Calculated properties

Crystal; Space group; Method; Remark; Semilocal Eg(surface)/Eg(bulk) [%]
AlYN2; Pmc2_1; derived from a search for surface states (r²SCAN); may differ on a face or cut of like energy; 76
pyrite-type PtP2; Pa-3; derived from a search for surface states (r²SCAN); -; 14
BeCd3S4; I-42m; derived from a search for surface states (r²SCAN); may differ on a face or cut of like energy; 100
ZnGeO3; Pnma; derived from a search for surface states (r²SCAN); may differ on a face or cut of like energy; 93